First-principles data

Crystal & Symmetry & System & experiment & Method & Remark & Result \\
\hline
rock-salt SnSe & Fm-3m & started as rocksalt & SnSe (Pnma): shear modulus = 9.7 GPa (ultrasonic pulse echo), longitudinal speed of sound = 2730 m/s (ultrasonic pulse echo), transverse speed of sound = 1250 m/s (ultrasonic pulse echo); SnSe (α, Pnma): Young's modulus = 39 GPa, Poisson's ratio = 0.22 & r2SCAN+rVV10 & - & Voigt–Reuss–Hill shear modulus 33.39 GPa; Young's modulus (Voigt–Reuss–Hill average) 83.93 GPa; relative energy vs. the Cmcm polymorph 14.87 meV/atom; Poisson's ratio ν$_H$ in the Hill approximation 0.257; longitudinal sound speed in the polycrystalline material 4.072 km/s; speed of sound (shear waves, polycrystal) 2.330 km/s \\
TaCr$_2$BC & No. 26 & on the lattice of TaMo2BC & - & LDA & - & magnetic moment 0.00 μB/atom \\
Fe$_2$P$_2$O$_7$ & No. 14 & - & - & TASK & - & highest spin magnetic moment among all atomic sites 3.775 μB \\
MnCr$_5$ & No. 65 & - & - & PBEsol & - & lowest optical-branch frequency at the BZ center (negative for an imaginary mode) 139.9 cm⁻¹ \\
PdAl$_8$ & No. 139 & - & - & PET-MAD-S 1.6 (machine-learned potential) & - & volume per atom 15.3 A^3/atom \\
C$_{16}$H$_{22}$Br$_6$F$_2$N$_2$Si & No. 2 & - & - & r2SCAN+D3(BJ) & - & volume per atom 11.8 A^3/atom \\
MnGa2SbO8 & Cmmm & at 5 GPa & - & HSEsol & - & magnetic moment 0.17 μB/atom \\
KInMo$_2$O$_8$ & No. 164 & - & - & r2SCAN-L & doubtful & hole effective mass (harmonic mean over directions) 3.064 mₑ \\
C$_4$H$_6$Se & No. 15 & - & - & vdW-DF-cx & doubtful: it includes the strain energy of another functional's geometry & formation energy from the elements 0.14 eV atom⁻¹ \\
Zn$_5$In$_2$S$_8$ & No. 119 & - & - & r²SCAN & - & volume per atom 21.6 A^3/atom \\
LaMn$_2$Al$_5$ & No. 139 & - & - & r²SCAN & - & DOS within ~0.4 eV of E$_F$ 0.450 states/eV per atom; highest spin magnetic moment among all atomic sites 3.435 μB \\
Nb$_4$O$_5$ & No. 137 & -2.4% biaxial strain in the (110) plane & - & PET-OMat-S (machine-learned potential) & - & E(ε) − E(0) 15.62 meV/atom; average in-plane stress (tensile positive) -8.553 GPa \\
NpS & No. 225 & +2.4% biaxial strain in the (001) plane, other dimensions held & - & HSE06 & - & calculated band gap E$_g$ 0.00 eV \\
InAsS4 & I-4 & - & - & HISS+SOC & - & θ$_D$ from the mean sound velocity 203.9 K \\
NiPt$_3$ & No. 129 & - & - & optPBE-vdW & - & magnetic moment 0.19 μB/atom \\
Zr$_2$VS$_4$Se$_2$ & No. 156 & at 2 GPa & - & HSE06+D3(BJ) & - & DOS within ~0.2 eV of E$_F$ 0.048 states/eV per atom; spin polarization ratio near the Fermi energy 59.60 %; highest spin magnetic moment among all atomic sites 1.340 μB \\